* Mo2OsTe4 in P-1: r2SCAN+rVV10 theoretical bandgap 0.49 eV
* Sr2ScBiO6 in R-3: PBEsol theoretical bandgap 2.21 eV
* VO (vanadium(II) oxide) in No. 129, (100) surface plane, 4.2 Å thick film: PBEsol theoretical bandgap 0.00 eV
* BaSr₂Au₆, (10-10) slab, film thickness ca. 7 Å, Miller–Bravais indices {11-20} in the hexagonal parent, Pt substitution at the outermost Au positions: HSE06 theoretical bandgap 0.00 eV
* (010)-oriented Ca₃FeN₃ surface in No. 63, 9.9 Å thick film: HSE06 theoretical bandgap 1.06 eV
* Be2Si2SbAs3 in C2: HSE06 theoretical bandgap 1.42 eV
* (010)-oriented YZrSe₃ surface in No. 11, 5.7 Å thick film: HSE06 theoretical bandgap 0.00 eV
* (100)-oriented tetragonal silver tantalate surface, 11.0 Å thick film: HSE06 theoretical bandgap 3.87 eV